When a Σ5(310) grain boundary in Mo with O in hole 1 and S in hole 2 is calculated with r2SCAN, the excess volume V_ex is 1.19 angstrom and the RA product is 1.464 fΩ m².
When atomic oxygen on the Co monolayer supported on Ni/Cu(111) at a strain of -1.3% is calculated with the mean of r2SCAN and BEEF-vdW, the O adsorption energy at 1/4 ML coverage is -2.72 eV and the energy to exchange the top two layers with adsorbed oxygen is 0.23 eV per atom.